Computed values

[DFT-HSE06] NaNbAs₂O₇ in P1: calculated band gap = 4.39 eV
[DFT-HSE06] Ag2CuAsS4 in I-4: calculated band gap = 1.34 eV
[DFT-HSE06] FrLiCdTe2 in I-4m2: calculated band gap = 2.26 eV
[DFT-r2SCAN] Ba₃OsO₆ in P1̄: calculated band gap = 0.00 eV
[DFT-HSE06] CeAgF₅ in C2/c: calculated band gap = 2.44 eV
[DFT-r2SCAN] W₂Fe₂₁B₆ in Fm3̄m: calculated band gap = 0.00 eV
[DFT-r2SCAN] FeNiP₆ in C2/m: calculated band gap = 0.00 eV
[DFT-HSE06] Tl₄Y₃PuSe₈ in R3̄m: calculated band gap = 1.84 eV
[DFT-HSE06] VTeI in P2₁/m: calculated band gap = 1.00 eV
[r2SCAN+rVV10] C₄H₄Li₂O₆ in P2₁/c: calculated band gap = 4.39 eV
[DFT-HSE06] CsNaSeCl₆ in P312: calculated band gap = 3.93 eV
[DFT-HSE06] Na₃CeF₈ in Pm3̄m: calculated band gap = 0.00 eV
[DFT-HSE06] Y₆AgGe₂S₁₄ in P1: calculated band gap = 0.80 eV
[DFT-HSE06] CsSnSeS₂ in P1̄: calculated band gap = 2.42 eV
[DFT-HSE06] Eu3(BO3)2 in C2/c: calculated band gap = 2.36 eV
[DFT-HSE06] C12H11N3 in P21: calculated band gap = 3.25 eV